Computed values

r²SCAN on HSE06 geometries run on gallium(III) phosphide, complex formed by an oxygen-on-phosphorus substitution and a tellurium-on-phosphorus substitution, charge +1, spin 1/2, about C1 symmetry, nucleus: P with 4 Ga at 2.32 to 2.37 Å, 2.37 Å from the atom with the most spin (remark: this charge is never the stable one; the isotropic part lacks core polarization) finished: ³¹P Fermi contact hyperfine constant = 87.1 MHz, dipolar ³¹P hyperfine coupling T (A∥ = A_iso + 2T) = 14.8 MHz